Calculated properties

AsMoNO₇ in C2, #5
functional: r2SCAN+D4
E_f: -1.2 eV/atom

LuN₆ScW₂ in Pc, #7
functional: r2SCAN+rVV10
net magnetic moment μ: 0.0 μB per atom

BaPb2V2O8 in R-3m
functional: r2SCAN meta-GGA
DOS effective mass of electrons mde: 4.48 m0
minimum directional electron effective mass: 1.30 m0
electron effective mass in the heaviest direction: 1.84 m0
energy of the next band above the CBM at the same k-point, relative to the CBM: 0.35 eV
m*_DOS,h: 4.19 m0
lowest hole effective mass in any crystal direction: 1.25 m0

Sr2PbSi2 in Cmmm
functional: r2SCAN meta-GGA
net magnetic moment μ: 0.0 μB per atom

BaPtSb in P6̄m2, #187
functional: r2SCAN meta-GGA
minimum ħω_p over polarizations: 1.58 eV
solar absorptance αs (flat surface): 52 %
−Re(ε)/Im(ε) at a wavelength of 633 nm: 0.43
power reflection coefficient at 633 nm: 53 %
luminous transmittance in daylight (10 nm film): 56 %
variation of reflectance R with polarisation at 633 nm: 40 points

B₂SiTaW₄ in I4/mcm, #140
functional: r2SCAN meta-GGA
E_f: -0.4 eV/atom

CN₂O₂Sr₃ in P3̄m1, #164
functional: r2SCAN meta-GGA
net magnetic moment μ: 0.0 μB per atom

CFe₂Ge₂Lu₂ in C2/m, #12
functional: r2SCAN meta-GGA
E_f: -0.5 eV/atom

KSr2GaTe4 in I-42m
functional: HSE06 hybrid DFT
computed band gap Eg: 2.3 eV

ClHgI in I2₁2₁2₁, #24
functional: HSE06+D3
volume per atom: 34 Å³ per atom

C₆K₂Sb₂Th in P3̄m1, #164
functional: r2SCAN meta-GGA
net magnetic moment μ: 0.0 μB per atom

CuPt-ordered AlAs₂Ga in R3m, #160
functional: optB86b-vdW
net magnetic moment μ: 0.0 μB per atom

BaCN₂ in I4/mcm, #140
functional: HSE06 hybrid DFT
computed band gap Eg: 3.8 eV

Al₇Mg₅N₁₈ScSi₅ in P1, #1
functional: r2SCAN meta-GGA
min ω_opt(Γ): 123 cm-1
max. Gamma-point phonon frequency (incl. LO/TO splitting): 1033 cm-1
mean polar phonon frequency: 474 cm-1

Al₂AsSe₆Y in P1, #1
functional: r2SCAN+rVV10
total (electronic + ionic) dielectric constant: 13

Cu₄Li₃Se₄ in C2/m, #12
functional: r2SCAN+rVV10
minimum ħω_p over polarizations: 0.79 eV
solar absorptance αs (flat surface): 69 %
−Re(ε)/Im(ε) at a wavelength of 633 nm: 0.00
power reflection coefficient at 633 nm: 24 %

Rb3LuF6 in I4/mmm
functional: r2SCAN+rVV10
D_calc: 4.10 g/cm3
energy relative to the most stable decomposition products: 120 meV/atom
energy of cohesion: 4.71 eV/atom

AsTc in Pnma, #62
functional: r2SCAN meta-GGA
D_calc: 9.40 g/cm3
energy relative to the most stable decomposition products: 30 meV/atom
energy of cohesion: 4.80 eV/atom
N(EF): 0.90 per eV per atom

K2Al2As2O7 in P63mc
functional: the Bethe-Salpeter equation (on r2SCAN's bands, from G0W0's gap)
computed excitation energy of the lowest bright exciton (using the G0W0 quasiparticle gap): 5.96 eV

β-HgI₂O₆
functional: HSE06+D3
E_f: -0.2 eV/atom

InNaO₆Ti₂ in Pmc2₁, #26
functional: r2SCAN meta-GGA
net magnetic moment μ: 0.0 μB per atom

NaCuCdS2 in P3m1
functional: r2SCAN meta-GGA
total (electronic + ionic) dielectric constant: 11

Ga₂Li₂Pt in R3̄m, #166
functional: r2SCAN meta-GGA
solar absorptance αs (flat surface): 33 %
−Re(ε)/Im(ε) at a wavelength of 633 nm: 0.57
power reflection coefficient at 633 nm: 61 %
luminous transmittance in daylight (10 nm film): 36 %
variation of reflectance R with polarisation at 633 nm: 14 points
median-to-maximum ratio of the plasma frequencies along the three principal axes: 1

AuNaZn in Pnma, #62
functional: r2SCAN+rVV10
volume per atom: 20 Å³ per atom